[r2SCAN+rVV10] Ru(η5-C5H5)2 adsorbed on clean Rh(111), coverage 1.01 per nm², intact (remark: this method missed its lab check; partly dissociated, with a bond stretched by over 18%; at best metastable, as a reacted form is lower in r2SCAN+rVV10): E_ads (negative for stable adsorption) = -2.32 eV